With DLPNO-CCSD(T)/CBS//B3LYP-D4 plus ωB97M-V/SMD solvation, we obtain for the breaking of the Si-Ge bond in a cluster model of SiGe, SiH3-GeH3, on reaction with F⁻ in the aqueous phase (associative attack at 1 molar etchant, with 3 more water molecules included explicitly) (remark: this method missed its lab check; ωB97M-V's barriers for Ge and SiGe are far above those from measured etch rates) a Δ‡G at 25 °C (greatest increase from the reactants or any preceding local minimum) of 78.6 kJ mol⁻¹ and a log10 of the Eyring rate constant per bond (s⁻¹) at 25 °C and 1 M etchant of -1.0.
Calculations on Ge–O bond cleavage in Ge(OH)2F-OSiH3 (a cluster model of SiGe oxide) by HF and H3O⁺ in aqueous solution (reactants plus 3 explicit H2O, preformed etchant complex conc. 1 M, associative mechanism) with ωB97M-V/C-PCM//B3LYP-D4 (remark: this method missed its lab check) yield a Δ‡G at 25 °C (greatest increase from the reactants or any preceding local minimum) of 45.4 kJ mol⁻¹ and a base-10 logarithm of the per-bond Eyring rate in s⁻¹ at 25 °C and a pre-associated etchant concentration of 1 mol L⁻¹ of 4.8.
With ωB97M-V/SMD//B3LYP-D4, we obtain for the aqueous cleavage of the Si-O bond of Si(OSiH3)(CH3)2-OSiH3 (a cluster model of a low-k organosilicate) by OH⁻ (3 further explicit waters, etchant at 1 mol/L, associative path) (remark: this method missed its lab check) a Δ‡G at 25 °C (greatest increase from the reactants or any preceding local minimum) of 63.1 kJ mol⁻¹, a log10 of the Eyring rate constant per bond (s⁻¹) at 25 °C and 1 M etchant of 1.7 and a log_10 of the per-bond second-order Eyring rate constant (M⁻¹ s⁻¹) at 25 °C in the dilute limit of 1.7.
With LC-ωPBE-D3(BJ)/SMD//B3LYP-D4, we obtain for NH3-assisted hydrolysis of the Si–Ge bond in the SiGe cluster model SiH2(GeH3)-GeH3 in aqueous solution (direct mechanism with no adduct intermediate, 3 additional explicit waters, etchant concentration 1 mol/L) (remark: this method missed its lab check; ωB97M-V's barriers for Ge and SiGe are far above those from measured etch rates) a Δ‡G at 25 °C (greatest increase from the reactants or any preceding local minimum) of 80.8 kJ mol⁻¹ and a log10 of the Eyring rate constant per bond (s⁻¹) at 25 °C and 1 M etchant of -1.4.
With ωB97M-V/SMD//B3LYP-D4, we obtain for H3PO4-mediated hydrolytic cleavage of the Si–Si bond of the silicon model cluster SiH(SiH3)(OH)-SiH3 in water (associative attack at 1 molar etchant, with 3 more water molecules included explicitly) (remark: this method missed its lab check) a Δ‡G at 25 °C (greatest increase from the reactants or any preceding local minimum) of 105.7 kJ mol⁻¹, a log10 of the Eyring rate constant per bond (s⁻¹) at 25 °C and 1 M etchant of -5.7 and a log_10 of the per-bond second-order Eyring rate constant (M⁻¹ s⁻¹) at 25 °C in the dilute limit of -5.7.
With LC-ωPBE-D3(BJ)/SMD//B3LYP-D4, we obtain for NH3-mediated Sn–O bond scission in aqueous Sn(CH3)(OH)2-OSn(OH)2CH3 (a molecular model of a tin-oxo photoresist) (microsolvated by 3 additional H2O, etchant at 1 M, associative route (new group binds the metal first), not the lowest identified) (remark: this method missed its lab check; the metal has fewer neighbors than in many solids, so may react far more easily than its film; the metal may hold too few waters; ωB97M-V's barriers on metals are below measured ones; forms with a further bridge, which can be much lower, were left out) a Δ‡G at 25 °C (greatest increase from the reactants or any preceding local minimum) of 26.5 kJ mol⁻¹.
With LC-ωPBE-D3(BJ)/SMD//B3LYP-D4, we obtain for the aqueous cleavage of the Si-O bond of Si(CH2SiH3)(OH)2-OSiH3 (a cluster model of a low-k film or a silane's monolayer) by HF with H3O⁺ (reactants plus 3 explicit H2O, preformed etchant complex conc. 1 M, associative mechanism) (remark: this method missed its lab check) a Δ‡G at 25 °C (greatest increase from the reactants or any preceding local minimum) of 77.0 kJ mol⁻¹ and a base-10 logarithm of the per-bond Eyring rate in s⁻¹ at 25 °C and a pre-associated etchant concentration of 1 mol L⁻¹ of -0.7.
With ωB97M-V/SMD//B3LYP-D4, we obtain for the aqueous cleavage of the Si-N bond of Si(NHSiH3)2F-NHSiH3 (a cluster model of silicon nitride) by water (helped by H2PO4⁻) (3 further explicit waters, etchant at 1 mol/L, associative path) (remark: this method missed its lab check; ωB97M-V's Si-N barriers are far below those from measured etch rates) a Δ‡G at 25 °C (greatest increase from the reactants or any preceding local minimum) of 47.2 kJ mol⁻¹, a log10 of the Eyring rate constant per bond (s⁻¹) at 25 °C and 1 M etchant of 4.5 and a log_10 of the per-bond second-order Eyring rate constant (M⁻¹ s⁻¹) at 25 °C in the dilute limit of 4.5.
With LC-ωPBE-D3(BJ)/SMD//B3LYP-D4, we obtain for HF2⁻ attack on the germanium model cluster GeH(GeH3)2-H in water with cleavage of the Ge–H bond (1 further explicit water, etchant at 1 mol/L, direct path with no adduct) (remark: this method missed its lab check; with so few waters the separated reactants lie too high, so the etchant seems too reactive; ωB97M-V's barriers for Ge and SiGe are far above those from measured etch rates) a Δ‡G at 25 °C (greatest increase from the reactants or any preceding local minimum) of 142.9 kJ mol⁻¹ and a log10 of the Eyring rate constant per bond (s⁻¹) at 25 °C and 1 M etchant of -12.2.
Calculations on the aqueous cleavage of the Si-Si bond of SiHF2-SiH3 (a cluster model of silicon) by HF2⁻ (3 further explicit waters, etchant at 1 mol/L, associative path) with DLPNO-CCSD(T)/CBS//B3LYP-D4 plus ωB97M-V/SMD solvation (remark: this method missed its lab check) yield a Δ‡G at 25 °C (greatest increase from the reactants or any preceding local minimum) of 72.0 kJ mol⁻¹ and a log10 of the Eyring rate constant per bond (s⁻¹) at 25 °C and 1 M etchant of 0.2.
With ωB97M-V/SMD//B3LYP-D4, we obtain for acid hydrolysis of the Sn–O bond in the SnO2 cluster model Sn(OH)3-OSn(OH)3 by aqueous H3O⁺ (6 more waters included explicitly, 1 mol dm⁻³ etchant, proceeds by hydrolysis) (remark: this method missed its lab check; the metal has fewer neighbors than in many solids, so may react far more easily than its film; the metal may hold too few waters; ωB97M-V's barriers on metals are below measured ones; forms with a further bridge, which can be much lower, were left out) a Δ‡G at 25 °C (greatest increase from the reactants or any preceding local minimum) of 42.6 kJ mol⁻¹ and a log10 of the Eyring rate constant per bond (s⁻¹) at 25 °C and 1 M etchant of 5.3.
Calculations on the cleavage of the Ge–Si bond by HF in water for the Ge(GeH3)(SiH3)(OH)-SiH3 cluster model of SiGe (direct mechanism with no adduct intermediate, 3 additional explicit waters, etchant concentration 1 mol/L) with ωB97M-V/SMD//B3LYP-D4 (remark: this method missed its lab check; ωB97M-V's barriers for Ge and SiGe are far above those from measured etch rates) yield a Δ‡G at 25 °C (greatest increase from the reactants or any preceding local minimum) of 154.1 kJ mol⁻¹, a log10 of the Eyring rate constant per bond (s⁻¹) at 25 °C and 1 M etchant of -14.2 and a log_10 of the per-bond second-order Eyring rate constant (M⁻¹ s⁻¹) at 25 °C in the dilute limit of -14.2.